Computed values

At the RPBE level, Ru self-diffusion along the coincidence interface of Ru(0001) with Al-terminated α-Al2O3(0001) (surface cell ratio 3:1, misorientation 30°, ε1 = -1.6% and ε2 = -1.6% in Al₂O₃) (remark: the same calculation in r2SCAN missed its lab check; an idealized interface; not relaxed in its magnetic state; the cell's two interfaces act on each other across the thin layer) shows an E_m^vac along [2-1-10] for Ru of 2.18 eV and an E_m^vac along [01-10] for Ru of 2.18 eV.